monoclinic Ta<sub>2</sub>WGe<sub>3</sub>Si<sub>3</sub> (C2), neutral Si<sub>Ge</sub> (14-fold site), relative to the pure elements, supercell of 27 atoms by DFT-PBEsol -> E<sub>form</sub> -0.51 eV
cubic barium iron tantalate (Ba<sub>2</sub>FeTaO<sub>6</sub>) (Fm-3m), neutral V<sub>Fe</sub>, relative to the pure elements, supercell of 40 atoms by DFT-PBEsol (remark: not the ground state) -> E<sub>form</sub> 5.58 eV
rhombohedral In<sub>6</sub>PAs<sub>5</sub> (R3), neutral As<sub>In</sub> (site 4 of 4), relative to the pure elements, supercell of 48 atoms by DFT-PBEsol -> E<sub>form</sub> 1.55 eV
Y2Pd6P3 (P31m), neutral P interstitial, 33-atom cell, from the pure elements by DFT (r2SCAN) -> E<sub>form</sub> 0.02 eV